formula, system, method, remark, result
"Na-substituted CdTe (F-43m, 1.56% Na occupancy on the Cd site, 2.3×10²⁰ cm⁻³)", "periodic array of neutral dopants, at the undoped r2SCAN+rVV10 lattice, no spin-orbit coupling", TASK on r²SCAN geometries, not checked against measurements, "energy shift of the top of the valence band on doping, with the cores of the host atoms lined up 0.030 eV; Bloch spectral weight of the VB edge 96 %; percentage contribution of sodium to the valence band maximum (VBM) 0.0 %; dopant-induced CB edge shift (host-core reference) 0.047 eV; CBM spectral weight 97 %; CBM weight on Na 0.0 %"
"zinc-blende SiC (3C, F-43m) with 3.12% Se substitution on the C sublattice (1.5×10²¹ dopants/cm³)", "periodic array of neutral dopants, at the undoped r2SCAN lattice, no spin-orbit coupling", HSE06 on r²SCAN geometries, not checked against measurements, "energy shift of the top of the valence band on doping, with the cores of the host atoms lined up -0.082 eV; Bloch spectral weight of the VB edge 99 %; percentage contribution of selenium to the valence band maximum (VBM) 3.2 %; dopant-induced CB edge shift (host-core reference) -0.255 eV; CBM spectral weight 99 %; CBM weight on Se 2.8 %"
heavily doped InGaZnO₄ (R3m) in which 1.4×10²¹ cerium atoms per cm³ replace 11.1% of the zinc atoms, "crystal with Ga and Zn in separate layers, periodic array of neutral dopants, at the undoped r2SCAN lattice, no spin-orbit coupling", TASK on r²SCAN geometries, not checked against measurements, "energy shift of the top of the valence band on doping, with the cores of the host atoms lined up -0.201 eV; Bloch spectral weight of the VB edge 79 %; percentage contribution of cerium to the valence band maximum (VBM) 0.4 %; VB edge exchange splitting (minority spin minus majority spin) 0.000 eV; dopant-induced CB edge shift (host-core reference) -0.020 eV; CBM spectral weight 94 %"
"Te-substituted BP (F-43m, 1.56% Te occupancy on the P site, 6.7×10²⁰ cm⁻³)", "periodic array of neutral dopants, at the undoped r2SCAN lattice, no spin-orbit coupling", HSE06 on r²SCAN geometries, not checked against measurements, "energy shift of the top of the valence band on doping, with the cores of the host atoms lined up -0.024 eV; Bloch spectral weight of the VB edge 99 %; percentage contribution of tellurium to the valence band maximum (VBM) 1.1 %; dopant-induced CB edge shift (host-core reference) -0.078 eV; CBM spectral weight 97 %; CBM weight on Te 3.5 %"